Calculations on Mn4Rh6O19 (P-1) with r2SCAN meta-GGA (remark: the magnetic order is undecided) yield a net magnetization of 0.28 μB per atom. Calculations on Ag2MgSn2Cl8 (C2/m, no. 12) with r2SCAN+rVV10 yield a net magnetization of 0.00 μB per atom. Calculations on GaTiTe (P4/nmm, no. 129) with r2SCAN meta-GGA yield a net magnetization of 0.00 μB per atom. Calculations on Ag16CdIn15Se16S15I (P1, no. 1) with HSEsol yield a net magnetization of 0.00 μB per atom. With HSE06 hybrid DFT, we obtain for LaOSe (Cmce, no. 64) a net magnetization of 0.00 μB per atom. Calculations on Sr3S2F2 (I213) with r2SCAN meta-GGA yield a net magnetization of 0.00 μB per atom. With r2SCAN meta-GGA, we obtain for ScPd7 (Fm-3m) a net magnetization of 0.00 μB per atom. Calculations on Li7Co8AuC32O32 (R3m, no. 160) with r2SCAN meta-GGA yield a net magnetization of 0.00 μB per atom. With r2SCAN meta-GGA, we obtain for Mg6VMn3Fe5H30 (P1) (remark: the magnetic order is undecided) a net magnetization of 0.18 μB per atom. Calculations on NbPtAl (F-43m, no. 216) with r2SCANh yield a net magnetization of 0.00 μB per atom. Calculations on Ti6Pt7Ge7 (R3, no. 146) with r2SCAN meta-GGA yield a net magnetization of 0.00 μB per atom. With r2SCAN meta-GGA, we obtain for CaBiO(PO4) (P2_1/c, no. 14) a net magnetization of 0.00 μB per atom. Calculations on Zr8N7 (Fm-3m, no. 225) with r2SCAN meta-GGA yield a net magnetization of 0.00 μB per atom. With r2SCAN+rVV10, we obtain for MgZnPN3 (Cc, no. 9) a net magnetization of 0.00 μB per atom. With r2SCAN meta-GGA, we obtain for V4Os (P4_2/m, no. 84) a net magnetization of 0.00 μB per atom. With r2SCAN meta-GGA, we obtain for WSi2 (C222, no. 21) a net magnetization of 0.00 μB per atom. Calculations on RbNaCu2O4 (Pnma, no. 62) with r2SCAN meta-GGA yield a net magnetization of 0.00 μB per atom. Calculations on SrYScHf2N5 (R3m) with r2SCAN meta-GGA yield a net magnetization of 0.00 μB per atom. Calculations on cubic double perovskite Ba2ScTaO6 with PBE0 yield a net magnetization of 0.00 μB per atom. Calculations on TlNb3O8 (Cmm2, no. 35) with r2SCAN meta-GGA yield a net magnetization of 0.00 μB per atom. Calculations on ErRh3Si2 (Cccm, no. 66) with r2SCAN meta-GGA (remark: 4f moments left out) yield a net magnetization of 0.00 μB per atom. Calculations on Ba2LaN2 (R-3m, no. 166) with r2SCAN meta-GGA yield a net magnetization of 0.00 μB per atom. Calculations on TiAl2Si (I4/mmm, no. 139) with r2SCAN meta-GGA yield a net magnetization of 0.00 μB per atom. With r2SCAN+rVV10, we obtain for Mg8Hg7RuSe8S7Cl (Cm, no. 8) a net magnetization of 0.00 μB per atom. With r2SCAN meta-GGA, we obtain for Mg3ScN3 (R-3, no. 148) a net magnetization of 0.00 μB per atom. With r2SCAN meta-GGA, we obtain for Ba4IrO7 (P-1, no. 2) a net magnetization of 0.00 μB per atom. With r2SCAN+rVV10, we obtain for Na2AgAs (Cmcm, no. 63) a net magnetization of 0.00 μB per atom. Calculations on Pd2PtAl6 (I4/mcm) with r2SCAN meta-GGA yield a net magnetization of 0.00 μB per atom. With r2SCANh, we obtain for pyrite-type CdSe2 (Pa-3) a net magnetization of 0.00 μB per atom. With r2SCAN+rVV10, we obtain for Hf6TaIn3C6Bi2 (P-3m1) a net magnetization of 0.00 μB per atom. With r2SCAN meta-GGA, we obtain for V2SiO4 (Fd-3m, no. 227) a net magnetization of 0.00 μB per atom. Calculations on TiRu4AlSi2 (P4/mmm) with r2SCAN meta-GGA yield a net magnetization of 0.00 μB per atom.